Computed values

compound	system	theory	remark	result
amorphous InGaZnO4 of low density (4.75 g/cm³)	O atom (bonded to 2 In and 1 Zn at 1.83 to 2.20 Å), defect-free, quenched sample 8	HSE06 on r2SCAN geometries	such values missed their lab check; a learned potential made the glass	quadrupole coupling C_Q of ¹⁷O 4.15 MHz
amorphous InGaO_x (In/Ga = 3/1)	O atom (neighbours Ga at 1.86 Å (which has 4 O), In at 2.16 Å (5 O), In at 2.26 Å (6 O); 2.71 Å from the defect) at an O vacancy holding one H (charge -1; as H on metal; the missing O was bonded to 2 In and 2 Ga; nearest metals Ga at 2.0 Å, In at 2.2 Å, In at 2.4 Å, Ga at 2.5 Å and Ga at 3.3 Å)	LAK on r2SCAN geometries	such values missed their lab check; a learned potential made the glass; it may ionize in a larger cell; metals trap two of the electrons, and in HSE06 such forms are almost never as stable as charge +1; includes a lasting rearrangement of the glass	quadrupole coupling C_Q of ¹⁷O 3.67 MHz; field-gradient asymmetry η 0.16
amorphous Ga2O3	O atom (bonded to 3 Ga at 1.84 to 1.92 Å) (the highest in coupling of 3 such), defect-free, quenched sample 4	r2SCAN with semicore states	such values missed their lab check; a learned potential made the glass	quadrupole coupling C_Q of ¹⁷O 6.17 MHz
amorphous InGaO_x (In/Ga = 1/2)	O atom (bonded to 1 In and 2 Ga; to 2 In and 2 Ga without the defect; 3.11 Å from the defect) at an O vacancy (charge +2; the missing O was bonded to 4 In; nearest metals In at 2.0 Å, In at 2.2 Å, In at 2.5 Å, Ga at 3.2 Å and In at 3.5 Å)	LAK on r2SCAN geometries	such values missed their lab check; a learned potential made the glass; includes a lasting rearrangement of the glass	quadrupole coupling C_Q of ¹⁷O 3.40 MHz
amorphous multicomponent oxide with In, Ga and Zn cations in a mole ratio of 3:1:2	O atom (bonded to 2 In and 2 Zn; 3.10 Å from the defect) at an O vacancy holding one H (charge +1; as H on metal; the missing O was bonded to 2 In and 2 Zn; nearest metals Zn at 1.9 Å, In at 2.1 Å, In at 2.9 Å, Zn at 3.1 Å and Ga at 3.1 Å)	LAK on r2SCAN geometries	such values missed their lab check; a learned potential made the glass; the sign means little, as η is near 1	quadrupole coupling C_Q of ¹⁷O -0.71 MHz
In2O3 with an amorphous structure	O atom (neighbours In at 2.06 Å (which has 6 O), In at 2.09 Å (5 O), In at 2.09 Å (5 O); 2.43 Å from the defect) at an O vacancy holding two H (charge 0; as two H on metals; the missing O was bonded to 4 In; nearest metals In at 1.8 Å, In at 2.4 Å, In at 2.5 Å, In at 3.1 Å and In at 3.7 Å)	LAK on r2SCAN geometries	such values missed their lab check; a learned potential made the glass; the sign means little, as η is near 1	quadrupole coupling C_Q of ¹⁷O 3.01 MHz; field-gradient asymmetry η 0.96
amorphous In-Ga-Zn oxide (In:Ga:Zn = 2:1:1)	O atom (bonded to 3 In and 1 Ga; 2.54 Å from the defect) at interstitial H (charge -1; as H on metal; nearest metals Ga at 1.6 Å, In at 2.1 Å, Ga at 2.9 Å, Ga at 3.3 Å and Ga at 3.7 Å)	LAK on r2SCAN geometries	such values missed their lab check; a learned potential made the glass; usually not the lowest form at this charge; includes a lasting rearrangement of the glass	quadrupole coupling C_Q of ¹⁷O 3.86 MHz
amorphous multicomponent oxide with In, Ga and Zn cations in a mole ratio of 1:1:2	O atom (neighbours Ga at 1.84 Å (which has 4 O), Ga at 1.85 Å (3 O), In at 2.13 Å (6 O); 2.73 Å from the defect) at an O vacancy holding one H (charge +1; as H on metal; the missing O was bonded to 2 Ga and 1 Zn; nearest metals Ga at 1.8 Å, Ga at 2.1 Å, Ga at 3.2 Å, Zn at 3.4 Å and Zn at 3.4 Å)	r²SCAN	such values missed their lab check; a learned potential made the glass; includes a lasting rearrangement of the glass	quadrupole coupling C_Q of ¹⁷O 5.98 MHz; field-gradient asymmetry η 0.23
amorphous In-Ga-Zn oxide (In:Ga:Zn = 2:2:1)	O atom (bonded to 1 In and 2 Ga at 1.85 to 2.15 Å), defect-free, quenched sample 6	r2SCAN with semicore states	such values missed their lab check; a learned potential made the glass	quadrupole coupling C_Q of ¹⁷O 5.01 MHz
amorphous In-Ga-Zn oxide (In:Ga:Zn = 1:3:2)	O atom (bonded to 2 Ga and 1 Zn; 3.31 Å from the defect) at an O vacancy holding two H (charge +2; as one H on metal and a hydroxyl; the missing O was bonded to 1 Ga and 3 Zn; nearest metals Ga at 1.7 Å, Zn at 2.1 Å, Zn at 2.2 Å, Zn at 2.7 Å and Ga at 3.0 Å)	r²SCAN	such values missed their lab check; a learned potential made the glass; includes a lasting rearrangement of the glass	quadrupole coupling C_Q of ¹⁷O 6.10 MHz; field-gradient asymmetry η 0.88
amorphous multicomponent oxide with In, Ga and Zn cations in a mole ratio of 1:2:1	O atom (bonded to 3 In; 2.39 Å from the defect) at interstitial H (charge -1; as H on metal; nearest metals Ga at 1.7 Å, In at 2.1 Å, In at 2.4 Å, Zn at 2.8 Å and In at 3.0 Å)	r²SCAN	such values missed their lab check; a learned potential made the glass; usually not the lowest form at this charge; includes a lasting rearrangement of the glass	quadrupole coupling C_Q of ¹⁷O 6.22 MHz; field-gradient asymmetry η 0.12
amorphous multicomponent oxide with In, Ga and Zn cations in a mole ratio of 4:2:3	O atom (bonded to 1 In and 3 Zn; 3.41 Å from the defect) at interstitial H (charge +1; as a hydroxyl; nearest metals Zn at 2.3 Å, Zn at 2.6 Å, Zn at 2.7 Å, In at 2.8 Å and In at 2.8 Å)	r²SCAN	such values missed their lab check; a learned potential made the glass	quadrupole coupling C_Q of ¹⁷O 2.96 MHz; field-gradient asymmetry η 0.87